dissociative ionization of gaseous CoI(CO)₃ into Co(CO)₃ + I⁺ + 2 e⁻ by electron impact by PBE0-D3(BJ)//ωB97X-D3(BJ) (remark: not checked against measurements; includes a large, rough spin-orbit shift; a ground state's spin is unsure) -> 0 K thermochemical limit for the reaction 12.78 eV
gas-phase dissociative electron attachment e⁻ + Mo(allyl)3 → Mo(allyl)2⁻ + allyl by PBE0-D3(BJ)//ωB97X-D3(BJ) (remark: not checked against measurements; a ground state's spin is unsure) -> 0 K thermochemical limit for the reaction 1.73 eV
the gas-phase dissociative ionization e⁻ + AlMeI → AlMe⁺ + I + 2 e⁻ by B2GP-PLYP-D3(BJ)//ωB97X-D3(BJ) (remark: not checked against measurements) -> 0 K thermochemical limit for the reaction 9.89 eV
gas-phase ion-pair formation e⁻ + Rh(allyl) → Rh⁺ + allyl⁻ + e⁻ by PBE0-D3(BJ)//ωB97X-D3(BJ) (remark: not checked against measurements; an atom's spin-orbit lowering may be too small) -> 0 K thermochemical limit for the reaction 10.01 eV
gas-phase ion-pair formation e⁻ + 4-ClC6H4NH2 → C6H6N⁺ (SMILES Nc1cc[c]cc1) + Cl⁻ + e⁻, parent molecule: 4-chloroaniline by B2GP-PLYP-D3(BJ)//ωB97X-D3(BJ) (remark: not checked against measurements) -> 0 K thermochemical limit for the reaction 8.32 eV
gas-phase dissociative ionization e⁻ + Mo(EtCp)(CO)(NO) → Mo(EtCp)(CO) + NO⁺ + 2 e⁻ by B2GP-PLYP-D3(BJ)//ωB97X-D3(BJ) (remark: not checked against measurements; spin-contaminated) -> 0 K thermochemical limit for the reaction 13.26 eV
gas-phase dissociative electron attachment e⁻ + HfCpMe2 → HfCpMe⁻ + CH3 by ωB97M-V//ωB97X-D3(BJ) (remark: not checked against measurements) -> 0 K thermochemical limit for the reaction 2.75 eV
gas-phase dissociative electron attachment e⁻ + SiEtCl3 → SiCl3⁻ + C2H5 by ωB97M-V//ωB97X-D3(BJ) (remark: not checked against measurements) -> 0 K thermochemical limit for the reaction 0.90 eV